DFT results

Compound	Space group	Method	Bulk modulus [GPa]
ordered Sc$_{0.875}$Al$_{0.125}$N	C2/m, No. 12	SevenNet-0 (machine-learned potential)	192